| Crystal | Case | Functional | Remark | Result |
|---|---|---|---|---|
| the reaction (CH3)3CNH2* → CH3C(CH2)(CH3)NH2* + H* on Rh(111) precovered with 6.0 Cl per nm² | 1.01 nm² cell | rev-vdW-DF2 | this method missed its lab check on clean surfaces' barriers; the barrier may be too high, as the path starts above the reactants' lowest state | activation barrier from the adsorbed reactant 0.81 eV; energy of the transition state less that on the clean surface, both relative to the gas 0.38 eV |
| reaction AlH2(N(CH3)3)* → AlH2* + N(CH3)3* on Al/Cu-terminated η2-CuAl(001) (axes b < c < a) | - | rev-vdW-DF2 | this method missed its lab check | activation barrier from the adsorbed reactant 0.81 eV |